Computed values

crystal & symmetry & case & method & remark & result & experiment \\
\hline
GeSiO4 & C2221 & (110) surface, 5.1 Å film & PW91 & doubtful: it includes the strain energy of another functional's geometry & surface formation energy 0.53 J/m² & - \\
Mn3Sn & P63/mmc & (0001) surface, 4.2 Å film & r2SCAN+rVV10 & doubtful & workfunction 4.32 eV & - \\
WMoGeSi3 & Amm2 & (010) surface, 6.8 Å film & PBEsol & doubtful & near-Fermi-level density of states (DOS, window half-width ≈ 0.2 eV) 0.666 states/eV per atom & - \\
dicesium trisulfide & Cmc2$_{1}$ & (100) surface, 7.6 Å thick & r²SCAN & - & computed minimum direct energy gap 2.061 eV & - \\
potassium tetrafluoroaluminate & I-4m2 & (100) surface, 14.6 Å thick & r2SCAN+rVV10 & - & ionization potential (IP) 9.42 eV & - \\
GaAlNAs & P3m1 & (11-20) surface, 3.6 Å thick & PBE+D3(BJ) & - & conduction band minimum below the vacuum level 3.29 eV & - \\
ZnPTe$_{3}$ & C2/m & - & GLLB-SC & - & computed band gap 0.61 eV & - \\
ScInAlN$_{3}$ & P3m1 & V$_{\mathrm{In}}^{0}$ center, supercell size: 24 atoms, reference: pure elements & PBEsol & doubtful: it includes the strain energy of another functional's geometry & ΔE$_{f}$ 4.33 eV & - \\
Al6GaBP8 & F-43m & - & PBE & doubtful: it includes the strain energy of another functional's geometry & enthalpy of mixing ΔH$_{mix}$ from the P-43m end members Al$_{3}$GaP$_{4}$ and Al$_{3}$BP$_{4}$ 22.87 meV atom⁻¹ & - \\
ordered W$_{0.5}$Mo$_{0.5}$Se$_{1.5}$Te$_{0.5}$ & P3m1 & - & PBE0 & - & computed largest gap near E$_{F}$ 1.893 eV; computed occupied-unoccupied gap 1.893 eV & - \\
InAl3N4 & P3m1 & Ti substituting for In, 1 in 4 & r²SCAN & - & net spin magnetisation per cell 0.938 μ_B; highest spin magnetic moment among all atomic sites 0.262 μ_B & - \\
white tin (tin) & - & (110) surface, 6.2 Å thick & PBEsol & - & surface formation energy 0.74 J/m² & Sn (I41/amd): mean surface energy = 0.68 J/m² (polycrystal) \\